Calculated properties

We ran r²SCAN on an O atom (bonded to 2 In and 2 Zn; 3.77 Å from the defect) at interstitial H (charge -1; as H on metal; nearest metals Ga at 1.6 Å, Zn at 1.8 Å, Ga at 3.0 Å, Zn at 3.2 Å and Ga at 3.3 Å) in low-density a-InGaZnO₄ (ρ = 5.24 g/cm³) (remark: not checked against measurements; a learned potential made the glass; usually not the lowest form at this charge; without the cell's charged background, about 0.2 eV higher per unit of positive charge; with the core hole its sign may differ) and found that its initial-state O 1s binding-energy shift (relative to its element's mean in the defect-free film) is -0.30 eV and its initial-state O 1s binding-energy shift (relative to the same atom without the defect) is 0.00 eV.